Q: What does r2SCAN with spin–orbit coupling give for Fr2Cd2Te2S (C2/m)?
A: The SO split-off energy is 0.58 eV, the spin-orbit-induced spin splitting in the valence band is 0.00 meV, the valence-band linear Rashba/Dresselhaus spin-splitting coefficient is 0.00 eV Å, the spin-orbit-induced spin splitting in the conduction band is 0.00 meV and the spin-splitting coefficient αCB is 0.00 eV Å.